Si2ZrGeO8 (#121) was studied in revTPSS, where its hole effective mass (harmonic mean over directions) equals 1.952 m_e.
the indium tin chromium chloride InSnCrCl6 (#143) was studied in rVV10 (remark: doubtful), where its hole effective mass (harmonic mean over directions) equals 2.619 m_e.
KZnN3O6 (#146) was studied in PBEsol+U (remark: doubtful), where its hole effective mass (harmonic mean over directions) equals 1.594 m_e.
the Ba-Mg-Bi compound Ba2MgBi2 (#36) (-0.8% [010] uniaxial strain) was studied in PBEsol, where its hole effective mass (harmonic mean over directions) equals 0.193 m_e, its elastic strain energy equals 0.299 meV per atom and its σ_uniaxial (tensile > 0) equals -0.268 GPa.
Within r2SCAN, BaLaSe2F (#129) is found to have a hole effective mass (harmonic mean over directions) of 1.274 m_e.
KAgO2 (Pmmm) (-1% biaxial strain in the (001) plane) was studied in AM05, where its hole effective mass (harmonic mean over directions) equals 1.682 m_e, its elastic strain energy equals 1.224 meV per atom and its mean in-plane stress σ∥ (positive = tensile) equals -1.233 GPa.
ZnPb2Sn3Te5Se (#8) was studied in PBEsol, where its hole effective mass (harmonic mean over directions) equals 0.191 m_e.
Within HSE06+D3, carbon diselenide (#136) (under 4 GPa pressure) (remark: doubtful) is found to have a hole effective mass (harmonic mean over directions) of 0.495 m_e.
Within PBEsol, the calcium indium telluride CaIn2Te4 (#97) is found to have a hole effective mass (harmonic mean over directions) of 0.233 m_e.
Within v2-sregTM, Th4N2Sb2SO (C222) is found to have a hole effective mass (harmonic mean over directions) of 0.280 m_e and a median energy of optical transitions of 2.733 eV.
NaAlSSe (#160) was studied in r2SCAN (remark: doubtful), where its hole effective mass (harmonic mean over directions) equals 0.521 m_e.
Within vdW-DF2, cadmium metastannate (#148) (under 10 GPa pressure) (remark: doubtful) is found to have a hole effective mass (harmonic mean over directions) of 2.820 m_e.
platinous sulfide (#131) ((001) plane strained biaxially by +0.75%) was studied in PBEsol (remark: doubtful), where its hole effective mass (harmonic mean over directions) equals 0.348 m_e.
Within r2SCAN+D3(BJ), C18H10Se4 (#2) is found to have a hole effective mass (harmonic mean over directions) of 0.650 m_e.
brookite (titanium(IV) oxide) was studied in SCAN, where its hole effective mass (harmonic mean over directions) equals 1.507 m_e. As measured, TiO2 (anatase, I41/amd) has a hole mass of 0.8 m_e (298 K).
Si2H2Cl4 (#14) was studied in rev-vdW-DF2 (remark: doubtful), where its hole effective mass (harmonic mean over directions) equals 6.280 m_e.
the lithium cadmium silicide Li2CdSi (#216) was studied in r2SCAN, where its hole effective mass (harmonic mean over directions) equals 0.118 m_e.
Within PBEsol, Na2ZnSiSe4 (#82) (under 2 GPa pressure) is found to have a hole effective mass (harmonic mean over directions) of 0.458 m_e.
C13H9BrN2O2Te (#14) was studied in r2SCAN+D3(BJ) (remark: doubtful), where its hole effective mass (harmonic mean over directions) equals 6.013 m_e.
Within rSCAN, cesium metaniobate (#99) (remark: doubtful) is found to have a hole effective mass (harmonic mean over directions) of 1.585 m_e.
Mg2Sn3ZnO6 (Pm) was studied in r2SCAN+rVV10 (remark: doubtful), where its hole effective mass (harmonic mean over directions) equals 2.405 m_e.
the rubidium zinc bromide RbZn2Br5 (#5) (at the lattice parameters of RbZn2I5) was studied in WC (remark: doubtful), where its hole effective mass (harmonic mean over directions) equals 2.598 m_e.
Within LDA, Cu2Ga2S3Te (#5) is found to have a hole effective mass (harmonic mean over directions) of 0.278 m_e.
InAlSe2 (I-42d) was studied in TASK, where its hole effective mass (harmonic mean over directions) equals 0.549 m_e.
Within r2SCAN, BaMg2P2O8 (#147) (-3% biaxial strain in (0001), no Poisson relaxation) (remark: doubtful) is found to have a hole effective mass (harmonic mean over directions) of 7.507 m_e.
Cd2Mg4S5Se (#156) (+1.5% [11-20]/[0001] shear strain) was studied in r2SCAN, where its hole effective mass (harmonic mean over directions) equals 0.506 m_e, its elastic strain energy equals 0.279 meV per atom and its shearing stress equals 0.248 GPa.
Within PBEsol, wurtzite AlP (P63mc) is found to have a hole effective mass (harmonic mean over directions) of 0.443 m_e.
GeHF3 (P63) (at 8 GPa) was studied in LDA, where its hole effective mass (harmonic mean over directions) equals 1.947 m_e.
Within r2SCAN, KYHfTiO6 (#216) (at the lattice parameters of KLaHfTiO6) (remark: doubtful) is found to have a hole effective mass (harmonic mean over directions) of 1.250 m_e.
Within r2SCAN+D3(BJ), W2MoSe4Te2 (#156) ((0001) plane strained biaxially by +1.5%) (remark: doubtful) is found to have a hole effective mass (harmonic mean over directions) of 0.915 m_e.
Within LAK, SrLa2PbO6 (R-3) is found to have a hole effective mass (harmonic mean over directions) of 1.200 m_e.
In3GaAl2Sb6 (Pmm2) was studied in r2SCAN, where its hole effective mass (harmonic mean over directions) equals 0.091 m_e.